Compound & Symmetry & Case & Method & Calculated band gap [eV] & lab value \\
\hline
orthorhombic CS2 & Cmce & - & B3PW91 & 4.52 & - \\
orthorhombic AlGa2P2N & Imm2 & - & HSE06 & 1.29 & - \\
trigonal PtSn2S3Se3 & P3m1 & -1.2% axial strain in the [0001] direction & HISS & 1.06 & - \\
tetragonal Al3Rh2Mn & P4/mmm & (110)-plane biaxial strain: +3% & r2SCAN+SOC & 0.00 & - \\
monoclinic InCdAgSe3 & Cm & - & evGW0@r2SCAN & 0.50 & - \\
trigonal BeHg5Se2Te4 & P3m1 & - & r2SCAN & 0.00 & - \\
tetragonal IrLaCa2Ba & P4/mmm & at the lattice parameters of BaCa2LaNi & r2SCAN+rVV10 & 0.00 & - \\
tetragonal AlInCuLiTe4 & I-4 & - & LDA (VWN) & 1.02 & - \\
tetragonal Ni5ZrAs & P4/mmm & at the lattice parameters of ZrPd5As & OFR2 & 0.00 & - \\
4H-ZnS & - & ε_biax = +3.6% in the (0001) plane, all other strains zero & PBEsol & 1.76 & unstrained ZnS (4H, P63mc): band gap 3.85 eV \\
InBiO4 & P2/c & - & r2SCAN0 & 2.11 & - \\
trigonal LuBaO6I & P312 & (0001)-plane biaxial strain: +1% & PBEsol+D3(BJ) & 1.74 & - \\